First-principles data

formula	space group	theory	vdW-corrected r2SCAN Reuss bound on the bulk modulus at T = 300 K [GPa]
BaZnSbF	P4/nmm	r2SCAN+rVV10, Reuss's bound at 300 K	45.2